{"compound": "gas-phase dissociative ionization e⁻ + GaH(OiPr) → Ga(OiPr) + H⁺ + 2 e⁻", "method": "ωB97M-V//ωB97X-D3(BJ)", "remark": "not checked against measurements", "0 K thermochemical limit for the reaction [eV]": 14.44}